1. (112̄0)-oriented ordered Sc₀.₂In₀.₆Ga₀.₂N surface (R3m, No. 160), 3.4 Å thick film: rMS-RPBEl (remark: doubtful: it includes the strain energy of another functional's geometry) E_surf 1.06 J m⁻²